Formula	Space group	System	Functional	Remark	Result	lab value
Cu2PdO4	P-1	-	DFT (r2SCAN)	-	copper phonon band centre 206 cm⁻¹; palladium phonon band centre 241 cm⁻¹; oxygen phonon band centre 437 cm⁻¹	-
Na2CdSnS4	I-4, no. 82	CB electrons	HSE06 + spin-orbit coupling	-	absolute Seebeck coefficient S(T = 300 K) at doping level N = 1e+18 cm⁻³ -345 μV K⁻¹; absolute Seebeck coefficient S(T = 300 K) at doping level N = 1e+19 cm⁻³ -162 μV K⁻¹; absolute Seebeck coefficient S(T = 300 K) at doping level N = 1e+20 cm⁻³ -46 μV K⁻¹	-
delafossite CuInO2	R-3m	holes	PBEsol on HSE06 bands	The power factor isn't converged with the carriers' mesh of wavevectors	μ_drift (300 K) 10 cm²/Vs; weighted carrier mobility at room temperature 310 cm²/Vs; diffusion coefficient D at room temperature 0.26 cm²/s; transport relaxation time τ at room temperature 14 fs; percentage of resistivity due to acoustic-phonon scattering, rounded to the nearest 5 percent 10; conductivity effective mass at room temperature 2.4 m₀	-
Pd2HfF8	C2/m	-	r2SCAN and HSE06	-	electronic dielectric constant 2.77; ionic contribution to the dielectric constant 3.79; optical refractive index 1.66; birefringence 0.148; reflectivity below the band gap 0.062; electronic contribution to the polarizability 13.6 Å³ per formula unit	-
Y3MoO6	R-3, no. 148	evaluated at temperature T = 300 K	r2SCAN+U	-	lattice thermal conductivity 16 W/(m·K); monoisotopic lattice thermal conductivity 16 W/(m·K); phonon thermal conductivity for a grain size of 100 nm 7.6 W/(m·K); lattice component of thermal diffusivity 6.7 mm²/s; CV 2.33 MJ/(m³ K); specific-heat-weighted anharmonic phonon linewidth in percent of frequency 1.1	-
Au2AsP2	C2/m, no. 12	p-type transport	HSE06 + spin-orbit coupling	-	maximum PF/τ at room temperature with a Seebeck coefficient of at least 100 μV/K in magnitude 3.7 ×10¹⁰ W/(m K² s)	-
MoP2O8	P21212	-	DFT (r2SCAN)	-	refractive index for polarisation parallel to the a-axis 1.712; refractive index for light polarized along the b axis 1.771; n (E ∥ c) 1.686	-
BaAl2Si2O8	C2/c, no. 15	evaluated at temperature T = 300 K	DFT (r2SCAN)	-	lattice thermal conductivity 2.0 W/(m·K); monoisotopic lattice thermal conductivity 2.0 W/(m·K); phonon thermal conductivity for a grain size of 100 nm 1.7 W/(m·K); lattice component of thermal diffusivity 1.1 mm²/s; CV 1.89 MJ/(m³ K); specific-heat-weighted anharmonic phonon linewidth in percent of frequency 2.5	thermal conductivity = 1.42 W/(m K) (celsian, bulk mineral average, from water-saturated powder, needle probe)